First-principles data

HSE gives the CuGeSiP3 (010) surface (Cm) (3.7-Å-thick slab) an E_vac − E_VBM of 5.66 eV.
r²SCAN gives the Mn2IrAl (110) surface (F-43m) (8.3-Å-thick slab) a magnetic moment per atom of 2.04 μ_B/atom.
HSE gives the ThCd2 (10-11) surface (P6/mmm) (13.3-Å-thick slab) (remark: doubtful: it includes the strain energy of another functional's geometry) a surface energy of 0.94 J m-2.
r²SCAN gives a tellurium substitutional on nitrogen in Al6C3N2 (R-3m) (1 in every 8 substituted) (remark: doubtful: the k-mesh, or the interpolation on it, may be too coarse) an average nearest-neighbor distance at the 4-coordinate dopant site of 2.426 Å.
HSE predicts that AgHg3SbO6 (R-3c) has a calculated band gap of 1.96 eV.
DD-PBE0 predicts that Mg2CdZnO4 (Pm) has a calculated largest spacing between adjacent energy levels near the Fermi level of 3.681 eV and a calculated ε(lowest unoccupied) − ε(highest occupied) of 3.681 eV.
GGA-PBEsol gives a neutral La vacancy in CaLa2Cu4Si4 (Immm) (33-atom cell) a density of states within about 0.4 eV of the Fermi energy of 0.480 states/eV per atom.
PET-OMat-S (machine-learned potential) gives a zinc substitutional on cobalt in Co4PdSe8 (I-4m2) (1 in every 8 substituted) a substitution energy of 0.47 eV.
HSE gives CsZnAs (P-6m2) a cell volume per atom of 31.2 A^3/atom.
rVV10 predicts that SnGeSSe3 (P21/m) has a calculated ε(lowest unoccupied) − ε(highest occupied) of 0.000 eV.
MACE-MPA-0 (machine-learned potential) predicts that Rb4Cd2PbSn (Amm2) has a Hill-averaged shear modulus GH of 5.31 GPa, a polycrystalline Young's modulus (Hill) of 13.49 GPa, a frequency of the highest optical mode at Γ in the computed cell of 153.6 cm-1, a Hill-averaged Poisson ratio of 0.271, a longitudinal acoustic velocity (polycrystalline average) of 1.997 km s⁻¹ and an aggregate shear-wave velocity VS of 1.119 km s⁻¹.
r2SCAN+SOC gives a titanium substitutional on zirconium (14-fold site) in Zr5Al2Sn (Fmmm) (1 in every 20 substituted) (remark: doubtful: it includes the strain energy of another functional's geometry) a substitution energy of 0.26 eV.
r²SCAN predicts that KY2MnO5 (Immm) has a formation energy of -3.01 eV per atom.
HISS predicts that Ni3GeSi2 (P21/m) has a density of states within about 0.4 eV of the Fermi energy of 0.221 states/eV per atom.
r²SCAN gives TiV5 (P2/m) a cell volume per atom of 13.9 A^3/atom.
r2SCAN+D3(BJ) gives a sheet of MgSn4ZnO6 (Cm) (1 layer) a formation energy of -1.45 eV per atom.
GGA-PBEsol gives Y3GaS6 (Cmc21) a cell volume per atom of 22.1 A^3/atom.
N12 predicts that Ag2GeS2Se (Cmc21) (remark: doubtful: it includes the strain energy of another functional's geometry) has a formation energy of -0.18 eV per atom.
HISS+SOC gives the NbNi4Al5 (110) surface (P4/mmm) (8.1-Å-thick slab) a calculated band gap of 0.00 eV.
DFT-LDA gives the Au (0001) surface (Fm-3m) (9.8-Å-thick slab) a density of states within about 0.2 eV of the Fermi energy of 0.307 states/eV per atom.
GGA-PBEsol gives Ti2FeCoSb2 (I-42d) a density of states within about 0.4 eV of the Fermi energy of 0.983 states/eV per atom, a spin polarisation in the vicinity of the Fermi level of -26.72 % and a largest local magnetic moment (spin contribution) of 0.816 μ_B.
PBE0@PBE predicts that the (100) surface of Pb2SSe (Pmn21) (8.6 Å film) has an E_vac − E_VBM of 5.31 eV.
HSE predicts that the MnFeS3 (010) surface (P21/m) (9.7-Å-thick slab) has a magnetic moment per atom of 1.00 μ_B/atom.
GGA-PBEsol predicts that a strontium substitutional on calcium in Ca2Ni4InSb3 (C222) (1 in every 6 substituted) has a density of states within about 0.4 eV of the Fermi energy of 0.553 states/eV per atom.